Calculations on the 180° domain wall on (100) in polar orthorhombic (Pca21) ZrO2 (with the tetragonal pattern reversed and the polar layers in register, strained across the polar axis by +1.5% along a and 0% along b) with r²SCAN+rVV10 yield an average length of the bonds formed by Zr within a ferroelectric domain of 2.168 angstrom, a mean bond length dav of Zr in the domain-wall layer of 2.179 angstrom and a ⟨d(Zr)⟩, saddle point of wall motion of 2.169 angstrom.